First-principles data

V_O near the a-Al2O3/1L-WSe2 interface (a-Al2O3 side, 3.8 Å from interface 2, site with 3 Al nearest neighbors) was studied in HISS (remark: one site in one model; one charge is only metastable; a nearby site is lower; a lower state of another sort isn't counted; not converged with the cell's size; a lower structure may be missing; the same calculation in HSE06 missed its lab check), where its transition level above valence band of monolayer WSe2 (+2/0) equals 1.96 eV.